First-principles data

HSE06 gives cubic Ir-Sn-Pb compound Ir2SnPb3 (space group No. 224) a VRH shear modulus G of 29.13 GPa, a modulus of elasticity (Hill average) of 80.09 GPa, an ω_max(Γ) of the simulation cell of 138.6 cm-1, a mixing energy relative to IrSn2 and IrPb2 in the Fm-3m structure of 25.95 meV atom⁻¹, a polycrystalline Poisson's ratio ν (Hill average) of 0.375 and a polycrystalline longitudinal elastic wave velocity vl of 3.302 km s⁻¹.